Simulation summary

According to r2SCAN+rVV10, a free-standing (001) film of 4 cation layers cut from polar orthorhombic (Pca21) HfO2 (polar axis c, with 1 × (OH⁻ added on the positive face and H⁺ added on the negative face) per 26 Å² cell) (remark: not checked against measurements) has a spacing between cation layers 1 and 2 (counted from the polarization's positive face) of 2.414 Å, a spacing between cation layers 2 and 3 (counted from the polarization's positive face) of 2.520 Å and a spacing between cation layers 3 and 4 (counted from the polarization's positive face) of 2.475 Å.